Calculated properties

Nb2Mo2C3 [C2/m] was studied in r2SCAN meta-GGA, where its bulk modulus K equals 229 GPa.

Within r2SCAN meta-GGA, V5WMo4 [P4/mmm] is found to have a bulk modulus K of 242 GPa.

Sc3Mn2Si3 [Cmcm] was studied in r2SCAN meta-GGA, where its bulk modulus K equals 99 GPa.

Ta10Ga6N [P-31m] was studied in r2SCAN meta-GGA, where its bulk modulus K equals 209 GPa.

Within r2SCAN+U, CaLaAgFeO6 [Pc] is found to have a bulk modulus K of 101 GPa.

Within r2SCAN meta-GGA, MnRuPtAl [F-43m] is found to have a bulk modulus K of 206 GPa.

La2Cu2O2TeS [P4mm] was studied in r2SCAN meta-GGA, where its bulk modulus K equals 81 GPa.

Within r2SCAN+rVV10, C26H22Bi2Br6S4 [P-1] is found to have a bulk modulus K of 12 GPa.